With DD-r²SCAN + one-dimensional multiphonon theory with HSE06 coupling, we obtain for an Al vacancy next to Al-site Sc in wurtzite AlN (P6_3mc) (spin-polarized, total moment 2 μB at charge state +1 and 3 μB at charge state 0, not the lowest-energy structure but a metastable one at charge state 0) (remark: the spin is unsure; may be a broken-symmetry spin state; the pair isn't bound at some charges; the carrier changes its orbital on the way; such values missed their lab check badly, and real capture can be far faster) a direct multiphonon capture cross-section at 300 K (hole capture at charge 0) of 1.7e-17 cm².
Calculations on Ir on Sn's site in rutile SnO2 (P42/mnm) (net spin 1 μB at charge +2 and 2 μB at charge +1) with r²SCAN + one-dimensional multiphonon theory with HSE06 coupling (remark: one charge would lose its carrier to a band; depends on where the coupling is taken; such values missed their lab check badly, and real capture can be far faster) yield a direct multiphonon capture cross-section at 300 K (hole capture at charge +1) of 1.3e-24 cm².
Calculations on a H interstitial defect next to Si-site Ge in β-Si3N4 (total magnetic moment 0 μB for q = +1 and 1 μB for q = 0) with HSE06 + one-dimensional multiphonon theory (remark: it has rearranged away from the named sites; one charge is never the lowest (negative U); one vibration describes it poorly; such values missed their lab check badly, and real capture can be far faster) yield a direct multiphonon capture cross-section at 300 K (hole capture at charge 0) of 1e-18 cm², a direct multiphonon capture cross-section at 150 K (hole capture at charge 0) of 1.1e-18 cm², a direct multiphonon capture cross-section at 450 K (hole capture at charge 0) of 1.3e-18 cm², a direct multiphonon capture coefficient at 300 K (hole capture at charge 0) of 1.2e-11 cm³/s and an activation energy of the capture cross-section near 300 K (hole capture at charge 0) of 0.01 eV.
With r²SCAN + one-dimensional multiphonon theory with HSE06 coupling, we obtain for a Ga vacancy next to As-site O in zinc-blende GaAs (total magnetic moment 2 μB for q = 0 and 1 μB for q = -1) (remark: from an extrapolated curve; near or past the s-wave limit, so it only shows fast capture; such values missed their lab check badly, and real capture can be far faster) a direct multiphonon capture cross-section at 300 K (hole capture at charge -1) of 1.3e-13 cm².
Calculations on Hf-site Au in ordered Hf0.5Zr0.5O2 (Pc) (total magnetic moment 1 μB for q = -2 and 0 μB for q = -3) with HSE06 + one-dimensional multiphonon theory (remark: it has rearranged away from the named sites; one vibration describes it poorly; the host also self-traps holes; other routes probably dominate; depends on where the coupling is taken; such values missed their lab check badly, and real capture can be far faster) yield a direct multiphonon capture cross-section at 300 K (hole capture at charge -3) of 4.3e-22 cm², a direct multiphonon capture cross-section at 150 K (hole capture at charge -3) of 1.8e-22 cm², a direct multiphonon capture cross-section at 450 K (hole capture at charge -3) of 2e-21 cm², a direct multiphonon capture coefficient at 300 K (hole capture at charge -3) of 3.2e-15 cm³/s and an activation energy of the capture cross-section near 300 K (hole capture at charge -3) of 0.07 eV.
Calculations on Mg-site Pb in B1 MgO (total magnetic moment 1 μB for q = +1 and 0 μB for q = 0) with r²SCAN + one-dimensional multiphonon theory with HSE06 coupling (remark: other routes probably dominate; such values missed their lab check badly, and real capture can be far faster) yield a direct multiphonon capture cross-section at 300 K (electron capture at charge +1) of 2.2e-19 cm² and a direct multiphonon capture cross-section at 300 K (hole capture at charge 0) of 2.7e-21 cm².
Calculations on a Na interstitial defect next to Si-site Ge in low quartz (SiO2) (spin-polarized, total moment 0 μB at charge state +1 and 1 μB at charge state 0, not the lowest-energy structure but a metastable one at charge state +1) with HSE06 + one-dimensional multiphonon theory (remark: one charge is never the lowest (negative U); one vibration describes it poorly; from an extrapolated curve; near or past the s-wave limit, so it only shows fast capture; such values missed their lab check badly, and real capture can be far faster) yield a direct multiphonon capture cross-section at 300 K (electron capture at charge +1) of 4.4e-12 cm², a direct multiphonon capture cross-section at 150 K (electron capture at charge +1) of 8e-12 cm², a direct multiphonon capture cross-section at 450 K (electron capture at charge +1) of 3e-12 cm², a direct multiphonon capture coefficient at 300 K (electron capture at charge +1) of 7.3e-05 cm³/s and an activation energy of the capture cross-section near 300 K (electron capture at charge +1) of -0.02 eV.
Calculations on Hf on Ga's site next to a vacancy of Ga in beta-Ga2O3 (C2/m) (on the Ga site with 4 O neighbours at a mean 1.84 Å and the Ga site with 4 O neighbours at a mean 1.84 Å, net spin 2 μB at charge 0 and 1 μB at charge -1) with HISS + one-dimensional multiphonon theory with HSE06 coupling (remark: it has rearranged away from the named sites; one charge is never the lowest (negative U); from an extrapolated curve; such values missed their lab check badly, and real capture can be far faster) yield a direct multiphonon capture cross-section at 300 K (electron capture at charge 0) of 1e-19 cm².
Calculations on an oxygen divacancy in alpha-Al2O3 (total magnetic moment 1 μB for q = -1 and 0 μB for q = -2) with r²SCAN + one-dimensional multiphonon theory with HSE06 coupling (remark: such values missed their lab check badly, and real capture can be far faster) yield a direct multiphonon capture cross-section at 300 K (electron capture at charge -1) of 6.1e-18 cm².
Calculations on In on Si's site next to Se on Si's site in diamond cubic Si (Fd-3m) (net spin 0 μB at charge +1 and 1 μB at charge 0) with DD-r²SCAN + one-dimensional multiphonon theory with HSE06 coupling (remark: from an extrapolated curve; other routes probably dominate; such values missed their lab check badly, and real capture can be far faster) yield a direct multiphonon capture cross-section at 300 K (electron capture at charge +1) of 1.1e-16 cm².
Calculations on N-site P next to Ga-site Ca in wurtzite GaN (P6_3mc) (spin-polarized, total moment 1 μB at charge state +2 and 0 μB at charge state +1, not the lowest-energy structure but a metastable one at charge state +1) with HISS + one-dimensional multiphonon theory with HSE06 coupling (remark: it has rearranged away from the named sites; one charge is never the lowest (negative U); from an extrapolated curve; such values missed their lab check badly, and real capture can be far faster) yield a direct multiphonon capture cross-section at 300 K (hole capture at charge +1) of 6.3e-17 cm².
Calculations on Si-site Ti next to Si-site Mg in 4H-SiC (both on k sites of Si, spin moment 1 μB in charge state -1 and 0 μB in charge state -2) with r²SCAN + one-dimensional multiphonon theory with HSE06 coupling (remark: from an extrapolated curve; other routes probably dominate; such values missed their lab check badly, and real capture can be far faster) yield a direct multiphonon capture cross-section at 300 K (hole capture at charge -2) of 1.9e-15 cm².